[DFT (LDA)] In2 Mg1 Se4 (R-3m): ΔEf = -0.72 eV atom⁻¹